- anatase-type SnO$_2$: PET-OMAD-S (machine-learned potential) relative energy vs. the C2221 polymorph -375.3 meV per atom
- quartz (SiO$_2$) [No. 154]: SCAN (remark: doubtful: it includes the strain energy of another functional's geometry) relative energy vs. the C2221 polymorph -9.34 meV per atom
- rhombohedral BaTiO$_3$: SevenNet-l3i5+D3(BJ) (machine-learned potential) relative energy vs. the C2221 polymorph -6.75 meV per atom